Formula  Symmetry  Theory  Atomic volume [Å³/atom]
hexagonal Au2Pd3Sr  P6/mmm  GGA-PBEsol  19.1
monoclinic Mo2CuMgO8  P2  PET-OMat-S (machine-learned potential)  11.2